First-principles data

[r²SCAN+D3(BJ)] Cu6Zn [R-3]: density of states within about 0.2 eV of the Fermi level = 0.259 states/eV per atom
[PBEsol] K2PuCl6 [C2/m]: largest spin moment on one atom = 3.951 μB
[SCAN] Bi4Ta2O11 [P-1], Hf at the Ta position (site 1 of 2), substitution level 1/4: net spin moment of the cell = 1 μB, largest spin moment on one atom = 0.164 μB
[MEAM (force field)] Pt5Ni7 [C2/m]: lowest optical phonon at the zone centre (negative if imaginary) = 89.65 cm⁻¹
[r2SCAN] Hf6MnZn5 [Immm], neutral Zn vacancy (next to 8 Hf, 2 Mn and 4 Zn), 24-atom cell: density of states within about 0.4 eV of the Fermi level = 0.592 states/eV per atom
[vdW-DF-cx] Ti5VIr6(001) slab [Immm], film 6.1 angstroms in thickness: work function = 3.89 eV
[PBEsol] CaCuBi(110) slab [F-43m], film 9.3 angstroms in thickness: mean distance to the nearest neighbour = 2.766 Å, distance between the film's outermost nuclei = 7.161 Å, shortest distance between two atoms = 2.686 Å
[rVV10] NbCrS5 [P21/m]: volume = 19.2 Å³/atom
[PBEsol] FePdSb4 [P21/c], (001) surface, 12.8 Å film: density of states within about 0.2 eV of the Fermi level = 0.547 states/eV per atom
[HISS] Cd2HgTe3(010) slab [Cc], film 13.8 angstroms in thickness: computed band gap = 1.85 eV
[r²SCAN+D3(BJ)] Pd4Ag5 [I4/mmm], (001) surface, 7.9 Å film (remark: doubtful): density of states within about 0.2 eV of the Fermi level = 0.435 states/eV per atom
[r2SCAN] MoIr2Co [I4/mmm]: magnetic moment = 0.46 μB/atom